| Compound | Case | Theory | Remark | Change in the same atom's Si 2p binding energy on introducing the defect [eV] |
|---|---|---|---|---|
| Si(110) with an overlayer of SiO2 | Si atom (bonded to 1 H at 1.52 Å, 1 O at 1.72 Å and 3 Si at 2.36 to 2.44 Å; bonded to the added H; 0.4 Å into the Si from the interface) at interstitial H (charge -1; 0.1 Å into the Si from the interface) in a stack | r2SCAN ΔSCF on HSE06 geometries | atoms' shifts narrowly missed their lab check; one small model of the interface; the frozen core made Si's shifts 12% too large in test molecules | -0.92 |